Formula  Symmetry  Theory  Result  experiment
alpha-TeI  -  HSE06  calculated least direct gap 1.44 eV  optical gap = 1.0 eV (α, powder, diffuse reflectance)
NaMnBi  P4/nmm  HSE06  calculated least direct gap 1.11 eV  -
LiNi2FeO4  I4/mmm  HSE06  calculated least direct gap 3.58 eV; density 5.69 g/cm³  -
Bi4Te2O9Br2  P4mm  HSE06  calculated least direct gap 3.42 eV  -